First-principles data

Within r2SCAN+rVV10, the reaction AsH3 → AsH2* + H* (opening one of the surface's Si-O bonds) on dried non-crystalline SiO2 featuring exposed, strained Si sites and free OH groups at an areal density of 1.4 nm⁻² (in-plane cell area 1.45 nm²) (remark: one patch of a glass that a learned potential made; the slab has a lower form) is found to have a As-O distance at the transition state (a bond that the reaction forms) of 2.21 Å, a H-Si distance at the transition state (a bond that the reaction forms) of 1.57 Å, a As-H distance at the transition state (a bond that the reaction breaks) of 1.88 Å, a O-Si distance at the transition state (a bond that the reaction breaks) of 1.89 Å and a lower bound on the transition state's imaginary frequency of 370 cm-1.